DFT results

Compound & System & Method & Remark & Result \\
\hline
HfO2/GaAs(110) interface with a nearby oxygen vacancy & GaAs side of interface 1 (upper (110) face, against HfO2), 0.0 Å deep, coordinated by 1 Ga + 1 Hf & HSE06 hybrid DFT & one site in one model; one charge is only metastable; this method missed its lab check; includes rebonding & vertical charge transition level above the GaAs VBM (charge +1 → 0) 0.52 eV; lattice relaxation energy following the vertical +1 → 0 transition 0.65 eV; total mass-weighted displacement, +1/0 4.8 amu^½ Å \\
Ti-substituted InAs (F-43m, 3.12% Ti occupancy on the In site, 5.6×10²⁰ cm⁻³) & neutral dopant superlattice, lattice fixed at the undoped r2SCAN+rVV10 value, -42m site, without SOC & r2SCAN meta-GGA & not checked against measurements; another form is close in energy, and other methods may prefer it; one dopant per cell can't show mixed charge states & number of free carriers per dopant atom in the host bands 0.00 \\
bare monoclinic WO3(001) & ordered monolayer of the phosphonic acid C11H23O3P (R-PO(OH)2 → RPO3H* + H*, R = undec-10-enyl, H* on a surface anion), 1.84 molecules per nm², 1 per cell & rev-vdW-DF2 & this kind of calculation missed its lab check; protons moved, so the layer isn't quite the equation's product & ML thickness (top atom of uncoated substrate to top atom of film, leaving out H) 6.0 angstrom \\
single C atom on free-standing 1L h-BN with a 5-7-7-5 Stone–Wales defect & binding site reached from the side opposite the upper one, the two sides of the relaxed defect differing & HSE06-D3(BJ) on r2SCAN+rVV10 geometries & bonds of the sheet break open; the atom heals the defect & net spin magnetisation 2 μB; computed zone-center energy gap in a periodic sheet of 72 atoms 2.47 eV \\